Calculated properties

According to transition-state theory on optB88-vdW//r²SCAN+rVV10, the reaction [C7H5O2]* + HfCl4 → Cl* + [C7H5O2]HfCl3* at a full inhibitor layer of benzoic acid (bound by PhCOOH → C7H5O2* + ½ H2; 5.4 per nm²), less one molecule per cell, on clean (111) facet of Cu (1.48 nm² surface unit cell, gas-phase pressure of 10 Pa) (remark: not checked against measurements; from a constrained structure, not a true saddle; the top may be a constrained point on the way into the layer; with estimated vibrations) has a log10 of the net turnover frequency in s⁻¹ at 150 °C, neglecting competing reactions of -8.1, a log10 of the net turnover frequency in s⁻¹ at 250 °C, neglecting competing reactions of -6.5 and a log10 of the net turnover frequency in s⁻¹ at 350 °C, neglecting competing reactions of -5.7.
At the transition-state theory on optB88-vdW//r²SCAN+rVV10 level, the reaction [C4H6O2]H* + RuO4 → [C4H6O2]ORuO2(OH)* at a full inhibitor layer of butanoic acid (bound by nPrCOOH → C4H7O2* + ½ H2; 6.3 per nm²) on clean (0001) facet of Ru (1.57 nm² surface unit cell, gas-phase pressure of 10 Pa) (remark: not checked against measurements; an unconfirmed saddle; the adsorbed precursor is ionized, so this holds only at about one per cell; with estimated vibrations) shows a log10 of the net turnover frequency in s⁻¹ at 150 °C, neglecting competing reactions of -7.3, a log10 of the net turnover frequency in s⁻¹ at 250 °C, neglecting competing reactions of -6.1 and a log10 of the net turnover frequency in s⁻¹ at 350 °C, neglecting competing reactions of -5.2.
According to transition-state theory on rev-vdW-DF2//r²SCAN+rVV10, the reaction [C8H18O3P]* + Ru(tmm)(CO)3 → [C8H18O3P]Ru(tmm)(CO)2* + CO (Ru(tmm)(CO)3 = tricarbonyl(trimethylenemethane)ruthenium) at a full inhibitor layer of octylphosphonic acid (bound by OctPO3H2 + OH* → PC8H18O3* + H2O; 4.1 per nm²), less one molecule per cell, on amorphous SiO2 with 4.1 OH/nm² (1.45 nm² surface unit cell, gas-phase pressure of 10 Pa) (remark: not checked against measurements; an unconfirmed saddle; one patch of a glass that a learned potential made; the reference layer relaxed to a lower form; the separated products may be too high; the slab has a lower form; with estimated vibrations) has a log10 of the net turnover frequency in s⁻¹ at 150 °C, neglecting competing reactions of -22.9, a log10 of the net turnover frequency in s⁻¹ at 250 °C, neglecting competing reactions of -18.8 and a log10 of the net turnover frequency in s⁻¹ at 350 °C, neglecting competing reactions of -16.1.
At the transition-state theory on optB88-vdW//r²SCAN+rVV10 level, the reaction Ru(EtCp)2 → Ru(EtCp)* + EtCp* (Ru(EtCp)2 = bis(ethylcyclopentadienyl)ruthenium) on bare amorphous HfO2 substrate (1.19 nm² surface unit cell, gas-phase pressure of 10 Pa) (remark: r2SCAN+rVV10 missed its lab check on sticking probabilities; a lower path may exist; crowded by its periodic images; one patch of a glass that a learned potential made; the product can fall back, so it assumes a further step that takes 1 s) shows a log10 of the net turnover frequency in s⁻¹ at 150 °C, neglecting competing reactions of -14.3, a log10 of the net turnover frequency in s⁻¹ at 250 °C, neglecting competing reactions of -9.4, a log10 of the net turnover frequency in s⁻¹ at 350 °C, neglecting competing reactions of -7.9 and a log10 of the net turnover frequency in s⁻¹ at 450 °C, neglecting competing reactions of -8.4.
At the transition-state theory on rev-vdW-DF2//r²SCAN+rVV10 level, the reaction C5H7N2* + H2 → IMe + H* at a full inhibitor layer of 1,3-dimethylimidazol-2-ylidene (bound by IMe → C5H7N2* + ½ H2; 3.4 per nm²) on clean TiN(100) (1.78 nm² surface unit cell, gas-phase pressure of 10 Pa) (remark: r2SCAN+rVV10 missed its lab check on layers' densities and losses; a higher saddle may lie on the way) shows a log10 of the net turnover frequency in s⁻¹ at 150 °C, neglecting competing reactions of -12.1, a log10 of the net turnover frequency in s⁻¹ at 250 °C, neglecting competing reactions of -8.1, a log10 of the net turnover frequency in s⁻¹ at 350 °C, neglecting competing reactions of -5.5 and a log10 of the net turnover frequency in s⁻¹ at 450 °C, neglecting competing reactions of -4.0.
According to transition-state theory on r²SCAN+rVV10, the reaction [C6H6N]* + WOCl4 → Cl* + [C6H6N]WOCl3* at a full inhibitor layer of aniline (bound by aniline → C6H6N* + ½ H2; 2.7 per nm²) on bare W(110) (1.48 nm² cell, gas at 10 Pa) (remark: not checked against measurements; each molecule is taken to wait as the bound ion; the adsorbed precursor is ionized, so this holds only at about one per cell; the product can fall back, so it assumes a further step that takes 1 s; with estimated vibrations) has a log10 of the net turnover frequency in s⁻¹ at 250 °C, neglecting competing reactions of -4.1, a log10 of the net turnover frequency in s⁻¹ at 400 °C, neglecting competing reactions of -3.4 and a log10 of the net turnover frequency in s⁻¹ at 550 °C, neglecting competing reactions of -4.3.